Simulation summary

Task: estimate the PBEsol result for AuGa₆La (P4/mmm) (+2% isotropic strain within the (100) plane).
Answer: lowest optical phonon frequency at Γ (imaginary shown as negative) 45.44 1/cm

Q: What does PBEsol give for C₂FHf₃ (P-3m1) (same cell size and shape as Hf₃C₂N)?
A: The lowest optical phonon frequency at Γ (imaginary shown as negative) is 103.9 1/cm.